Calculated properties

We ran DFT (PBEsol) on Cu on the Ti site in rock-salt titanium monocarbide (site fraction 1/16) and found that its density of states within about 0.4 eV of the Fermi energy is 0.221 states/eV per atom. We ran HSEsol on Ga on the Sb site (4-fold site) in Sr$_{2}$Ag$_{4}$BiSb$_{3}$ (C222) (site fraction 1/9) and found that its density of states within about 0.4 eV of the Fermi energy is 0.238 states/eV per atom. When Mn on the vanadium site in VPd$_{2}$Cu (Fmmm) (site fraction 1/8) is calculated with r2SCAN meta-GGA, the density of states within about 0.4 eV of the Fermi energy is 0.655 states/eV per atom, the spin polarization ratio near the Fermi energy is -5.57 %, the M$_{tot}$ per cell is 2.097 μB and the largest single-site spin moment (m$_{max}$) is 4.194 μB. When Pd on the Au site (next to 4 Ag, 2 Au and 6 Zn) in Au$_{5}$Ag$_{2}$Zn$_{5}$ (C2/m) (site fraction 1/15) is calculated with r2SCAN meta-GGA (remark: doubtful), the density of states within about 0.4 eV of the Fermi energy is 0.276 states/eV per atom.